[rev-vdW-DF2] an adlayer of N(CH3)2 on Al/Cu-terminated θ-CuAl2(101), 1.41 nm² cell (remark: not checked against measurements): mean formation energy per adsorbate (0.7 per nm², against CH4(g), NH3(g) and H2(g)) = 0.79 eV, mean formation energy per adsorbate (1.4 per nm², against CH4(g), NH3(g) and H2(g)) = 0.81 eV, mean formation energy per adsorbate (2.1 per nm², against CH4(g), NH3(g) and H2(g)) = 0.86 eV, mean formation energy per adsorbate (2.8 per nm², against CH4(g), NH3(g) and H2(g)) = 0.89 eV, mean formation energy per adsorbate (3.6 per nm², against CH4(g), NH3(g) and H2(g)) = 0.99 eV, mean formation energy per adsorbate (4.3 per nm², against CH4(g), NH3(g) and H2(g)) = 1.05 eV
[RPBE//rev-vdW-DF2] adlayer of acac on Al/Cu-terminated η2-CuAl(001) (axes b < c < a), 1.48 nm² cell, acac: acetylacetonate (remark: not checked against measurements): mean formation energy per adsorbate (0.7 per nm², against CH4(g), H2O(g) and H2(g)) = 4.69 eV, mean formation energy per adsorbate (1.4 per nm², against CH4(g), H2O(g) and H2(g)) = 4.80 eV, mean formation energy per adsorbate (2.0 per nm², against CH4(g), H2O(g) and H2(g)) = 4.87 eV, mean formation energy per adsorbate (2.7 per nm², against CH4(g), H2O(g) and H2(g)) = 4.98 eV, mean formation energy per adsorbate (3.4 per nm², against CH4(g), H2O(g) and H2(g)) = 5.35 eV, mean formation energy per adsorbate (4.1 per nm², against CH4(g), H2O(g) and H2(g)) = 6.08 eV